At the r²SCAN+rVV10 level, Pr2BiN in P4/nmm shows a mean Bader basin volume (Pr) of 21.5 Å³, a mean Bader basin volume (Bi) of 47.9 Å³ and a mean Bader basin volume (N) of 15.6 Å³.
At the DFT (r2SCAN) level, Hg2Te2O7 in C2/c shows a mean Bader basin volume (Hg) of 18.5 Å³, a mean Bader basin volume (Te) of 12.4 Å³ and a mean Bader basin volume (O) of 12.7 Å³.
At the r²SCAN+rVV10 level, In₂CuSe₄ in #82 shows a mean Bader basin volume (Cu) of 14.7 Å³, a mean Bader basin volume (In) of 20.7 Å³ and a mean Bader basin volume (Se) of 31.0 Å³.
At the DFT (r2SCAN) level, ZrO(SeO4) in C2/c shows a mean Bader basin volume (Zr) of 10.4 Å³, a mean Bader basin volume (Se) of 8.1 Å³ and a mean Bader basin volume (O) of 17.0 Å³.
According to DFT (r2SCAN), KBaRhF6 in F-43m has a mean Bader basin volume (K) of 17.9 Å³, a mean Bader basin volume (Ba) of 23.3 Å³, a mean Bader basin volume (Rh) of 11.2 Å³ and a mean Bader basin volume (F) of 13.8 Å³.
At the DFT (r2SCAN) level, InCuNiMn in #216 shows a mean Bader basin volume (Mn) of 12.2 Å³, a mean Bader basin volume (Ni) of 14.3 Å³, a mean Bader basin volume (Cu) of 13.6 Å³ and a mean Bader basin volume (In) of 16.5 Å³.
According to DFT (r2SCAN), Cu₂Y₃La in #123 has a mean Bader basin volume (La) of 39.0 Å³, a mean Bader basin volume (Y) of 20.3 Å³ and a mean Bader basin volume (Cu) of 27.0 Å³.
At the r²SCAN+rVV10 level, C₈H₁₁FeO₅ in #11 shows a mean Bader basin volume (Fe) of 7.5 Å³, a mean Bader basin volume (H) of 6.3 Å³, a mean Bader basin volume (C) of 7.1 Å³ and a mean Bader basin volume (O) of 14.9 Å³.
According to DFT (r2SCAN), SnEuF₇ in #4 has a mean Bader basin volume (Eu) of 14.3 Å³, a mean Bader basin volume (Sn) of 9.2 Å³ and a mean Bader basin volume (F) of 15.6 Å³.
At the r²SCAN+rVV10 level, Y₆P₂Te₃Se in #12 shows a mean Bader basin volume (Y) of 16.2 Å³, a mean Bader basin volume (P) of 31.5 Å³, a mean Bader basin volume (Te) of 39.5 Å³ and a mean Bader basin volume (Se) of 32.0 Å³.
According to DFT (r2SCAN), Ga₂Zn₂Au₂Sc in #166 has a mean Bader basin volume (Sc) of 11.0 Å³, a mean Bader basin volume (Au) of 24.0 Å³, a mean Bader basin volume (Zn) of 15.1 Å³ and a mean Bader basin volume (Ga) of 16.1 Å³.
According to r²SCAN+rVV10, Ta₂Rb₃BS₁₁ in #9 has a mean Bader basin volume (Rb) of 27.8 Å³, a mean Bader basin volume (Ta) of 12.0 Å³, a mean Bader basin volume (B) of 4.6 Å³ and a mean Bader basin volume (S) of 29.1 Å³.
According to DFT (r2SCAN), Ti₃C₂P in #194 has a mean Bader basin volume (Ti) of 8.3 Å³, a mean Bader basin volume (C) of 13.2 Å³ and a mean Bader basin volume (P) of 19.1 Å³.
At the DFT (r2SCAN) level, ScZrCoIr in F-43m shows a mean Bader basin volume (Sc) of 10.0 Å³, a mean Bader basin volume (Zr) of 13.4 Å³, a mean Bader basin volume (Co) of 17.0 Å³ and a mean Bader basin volume (Ir) of 26.8 Å³.
At the r²SCAN+rVV10 level, YbCa₂SbBr₃ in #123 shows a mean Bader basin volume (Ca) of 14.5 Å³, a mean Bader basin volume (Yb) of 18.1 Å³, a mean Bader basin volume (Sb) of 48.7 Å³ and a mean Bader basin volume (Br) of 40.8 Å³.
According to DFT (r2SCAN), ordered Na₀.₅Li₀.₅H in #166 has a mean Bader basin volume (Na) of 9.1 Å³, a mean Bader basin volume (Li) of 3.8 Å³ and a mean Bader basin volume (H) of 15.4 Å³.
According to DFT (r2SCAN), Sn₂RuY₂ in #72 has a mean Bader basin volume (Y) of 18.3 Å³, a mean Bader basin volume (Ru) of 23.1 Å³ and a mean Bader basin volume (Sn) of 32.8 Å³.
At the DFT (r2SCAN) level, Zn₃SmP₃ in #194 shows a mean Bader basin volume (Sm) of 17.8 Å³, a mean Bader basin volume (Zn) of 14.5 Å³ and a mean Bader basin volume (P) of 25.6 Å³.
At the DFT (r2SCAN) level, AlCaBa₂Ge₂ in #72 shows a mean Bader basin volume (Ba) of 33.8 Å³, a mean Bader basin volume (Ca) of 15.6 Å³, a mean Bader basin volume (Al) of 13.4 Å³ and a mean Bader basin volume (Ge) of 43.0 Å³.
At the r²SCAN+rVV10 level, Sr2OBr2 in Ibam shows a mean Bader basin volume (Sr) of 19.3 Å³, a mean Bader basin volume (O) of 17.2 Å³ and a mean Bader basin volume (Br) of 39.3 Å³.
According to r²SCAN+rVV10, Hg4Te3S in R3m has a mean Bader basin volume (Hg) of 28.8 Å³, a mean Bader basin volume (Te) of 38.2 Å³ and a mean Bader basin volume (S) of 29.0 Å³.
According to DFT (r2SCAN), AuNi₄N in #15 has a mean Bader basin volume (Ni) of 10.4 Å³, a mean Bader basin volume (Au) of 17.6 Å³ and a mean Bader basin volume (N) of 7.6 Å³.
According to DFT (r2SCAN), Al₅Zr₃ in #47 has a mean Bader basin volume (Zr) of 17.2 Å³ and a mean Bader basin volume (Al) of 19.0 Å³.
At the DFT (r2SCAN) level, NbWFe4 in P-3m1 shows a mean Bader basin volume (Nb) of 14.6 Å³, a mean Bader basin volume (W) of 16.9 Å³ and a mean Bader basin volume (Fe) of 12.1 Å³.
At the DFT (r2SCAN) level, Fe₄TaMg in #216 shows a mean Bader basin volume (Mg) of 5.2 Å³, a mean Bader basin volume (Ta) of 17.4 Å³ and a mean Bader basin volume (Fe) of 14.3 Å³.
According to DFT (r2SCAN), Pd₄TiSc in #63 has a mean Bader basin volume (Sc) of 10.1 Å³, a mean Bader basin volume (Ti) of 10.1 Å³ and a mean Bader basin volume (Pd) of 18.6 Å³.
At the r²SCAN+rVV10 level, claudetite (As₂O₃) shows a mean Bader basin volume (As) of 16.7 Å³ and a mean Bader basin volume (O) of 14.4 Å³.
At the r²SCAN+rVV10 level, C₁₃H₁₅ClINO₂ in #2 shows a mean Bader basin volume (C) of 10.7 Å³, a mean Bader basin volume (H) of 4.9 Å³, a mean Bader basin volume (O) of 20.4 Å³, a mean Bader basin volume (N) of 13.6 Å³, a mean Bader basin volume (I) of 42.3 Å³ and a mean Bader basin volume (Cl) of 34.4 Å³.
According to DFT (r2SCAN), Ba3Y2MoO9 in C2/c has a mean Bader basin volume (Ba) of 23.3 Å³, a mean Bader basin volume (Y) of 12.1 Å³, a mean Bader basin volume (Mo) of 8.4 Å³ and a mean Bader basin volume (O) of 14.3 Å³.
At the DFT (r2SCAN) level, TlCeO₅P in #15 shows a mean Bader basin volume (Tl) of 28.8 Å³, a mean Bader basin volume (Ce) of 16.2 Å³, a mean Bader basin volume (P) of 2.9 Å³ and a mean Bader basin volume (O) of 16.1 Å³.
According to DFT (r2SCAN), Ga₂ZnSe₂S₂ in #5 has a mean Bader basin volume (Zn) of 14.0 Å³, a mean Bader basin volume (Ga) of 13.5 Å³, a mean Bader basin volume (Se) of 30.6 Å³ and a mean Bader basin volume (S) of 27.9 Å³.
At the DFT (r2SCAN) level, Bi₁₄O₃₄S₅ in #5 shows a mean Bader basin volume (Bi) of 20.1 Å³, a mean Bader basin volume (S) of 6.3 Å³ and a mean Bader basin volume (O) of 14.8 Å³.